Formula, Symmetry, System, Theory, Einstein wavenumber ν̃_E in the stiffest direction with the remaining atoms held fixed [cm^-1], Second-highest vibrational wavenumber from the single-atom partial Hessian (all other atoms frozen) [cm^-1], Einstein wavenumber along the softest principal axis (all other atoms fixed) [cm^-1]
monoclinic ZrO2, -, "Si_Zr–Si_Zr pair, charge 0, C1 symmetry, atom: the defect's Si with the shorter distance to its nearest O, with 4 O as neighbours", r2SCAN, 687, 628, 535
4H-SiC, "P6_3mc, No. 186", "Sc_Si–C_Si pair, 4H polytype, charge -1, C1 symmetry, atom: the defect's C, with 4 C as neighbours", r2SCAN, 747, 672, 664